{"compound": "trigonal Ta₂Nb₃C₂N₃", "space_group": "#156", "system": "neutral native C interstitial (Cᵢ), supercell of 40 atoms", "method": "r²SCAN+SOC", "density of states within about 0.4 eV of the Fermi level [states/eV per atom]": 0.281}
{"compound": "tetragonal Nb₇Mo", "space_group": "#139", "system": "Re substitutional on Mo (ReMo), 1 out of 4", "method": "r²SCAN", "density of states within about 0.4 eV of the Fermi level [states/eV per atom]": 1.195}